According to PBE, Be$_3$As$_2$ (beryllium arsenide) in P$\bar{4}$m2, No. 115 has an atomic volume of 15 Å^3/atom.
At the r²SCAN level, In$_2$Ti$_3$TeO$_{12}$ in P2, No. 3 shows an atomic volume of 11 Å^3/atom.